Calculated properties

Compound  Space group  Case  Functional  Remark  Result
Ga2Al3P4As  #8  -  DFT (PBEsol)  -  lattice constant a 6.738 Å; lattice constant b 3.890 Å; lattice constant c 16.04 Å
(11-20) Ga2NAs surface  #156  3.6 Å thick layer  DFT (PBE)  -  surface energy 0.0 J/m²
MgAl2H8  #164  sheet, N = 2 layers  PBEsol+D3(BJ)  -  calculated band gap 4.4 eV
(001) bcc Fe surface  #229  10.1 Å thick layer  DFT (PBEsol)  -  mean distance to the nearest neighbour 2.409 Å; distance between the film's outermost nuclei 8.385 Å; shortest distance between two atoms 2.403 Å
TaFePtNi  #99  -  r2SCAN meta-GGA  -  density of states within about 0.4 eV of the Fermi level 0.831 states/eV per atom; spin polarisation near the Fermi level -40.96 %; largest spin moment on one atom 3.217 μB
HfO2  -  (100) film, around 10 angstroms thick, outermost oxygen swapped out for selenium  DFT (PBE)  -  mean distance to the nearest neighbour 2.130 Å; height between the outermost atoms 11.29 Å; distance from a replaced site to the nearest atom of the rest of the film 2.538 Å
inverse perovskite Ba3PbO  Pm-3m  -  DFT-LDA  -  formation energy -1.5 eV per atom
Mg2Cd2SSeTe2  Pmm2  -  DFT-LDA  -  mean electron effective mass 0.12 electron masses
Ga6AsP3Sb2  #1  -  DFT (PBEsol)  -  mean electron effective mass 0.05 electron masses
Ga2SeS  P3m1  sheet, 3 layers  DFT-LDA  doubtful  ionization potential 6.2 eV
Si5C3  #215  neutral Si-on-C antisite defect (Si_C), 32-atom supercell, Si-rich conditions  WC  doubtful: it includes the strain energy of another functional's geometry  formation energy 1.0 eV
HfTiW4  F-43m  Nb substituting for W, 6.25% Nb  DFT (PBE)  -  density of states within about 0.4 eV of the Fermi level 0.522 states/eV per atom